{"compound": "Mn5PdCo6", "space_group": "Cmmm, No. 65", "method": "PBEsol", "density of states within about 0.4 eV of the Fermi energy [states/eV per atom]": 1.140, "degree of spin polarisation around EF [%]": 29.19, "largest local magnetic moment (spin contribution) [Bohr magnetons]": 2.952}
{"compound": "tetragonal YSi2", "method": "HSE06", "density of states within about 0.4 eV of the Fermi energy [states/eV per atom]": 0.355}
{"compound": "Ca5Au2", "space_group": "C2/c, No. 15", "system": "ε_[010] = -3.6%, uniaxial", "method": "PBEsol", "density of states within about 0.4 eV of the Fermi energy [states/eV per atom]": 0.839, "strain energy per atom [meV per atom]": 3.337, "stress along the uniaxial loading direction (positive for tension) [GPa]": -0.877}
{"compound": "U2Co3Si", "space_group": "P63/mmc, No. 194", "system": "under biaxial strain of +2.4% in the (0001) plane", "method": "r2SCAN", "density of states within about 0.4 eV of the Fermi energy [states/eV per atom]": 0.985, "degree of spin polarisation around EF [%]": 23.03, "largest local magnetic moment (spin contribution) [Bohr magnetons]": 1.103}
{"compound": "BTl3Al3Sb7", "space_group": "R3m, No. 160", "method": "PBEsol", "density of states within about 0.4 eV of the Fermi energy [states/eV per atom]": 0.138}
{"compound": "NbWCu2Al4", "space_group": "C222, No. 21", "system": "C222 ordered phase", "method": "HSE12s", "density of states within about 0.4 eV of the Fermi energy [states/eV per atom]": 0.427}
{"compound": "Ga7P2N4Sb", "space_group": "R3m", "method": "LDA", "density of states within about 0.4 eV of the Fermi energy [states/eV per atom]": 0.123}
{"compound": "YBa2Ag3O6", "space_group": "P4/mmm, No. 123", "method": "r2SCAN", "remark": "doubtful", "density of states within about 0.4 eV of the Fermi energy [states/eV per atom]": 0.110}
{"compound": "Sc4Bi3Se", "space_group": "Cmmm", "system": "Immm order with 42% unlike pairs", "method": "PBEsol", "density of states within about 0.4 eV of the Fermi energy [states/eV per atom]": 0.413, "relative energy E_rel (reference: Cmmm ordering) [meV per atom]": -0.001}
{"compound": "GaAl5N5Sb", "space_group": "P3m1, No. 156", "system": "ε_biax = +2.25% in the (0001) plane, all other strains zero", "method": "rev-vdW-DF2", "density of states within about 0.4 eV of the Fermi energy [states/eV per atom]": 0.106, "mean in-plane stress σ∥ (positive = tensile) [GPa]": 7.364}
{"compound": "Cu2Al9", "space_group": "P21/c, No. 14", "system": "+4.5% [010]/[100] shear strain", "method": "AM05", "density of states within about 0.4 eV of the Fermi energy [states/eV per atom]": 0.343}
{"compound": "Sn3ZnN2", "space_group": "P63/mmc, No. 194", "method": "optB88-vdW", "density of states within about 0.4 eV of the Fermi energy [states/eV per atom]": 0.281}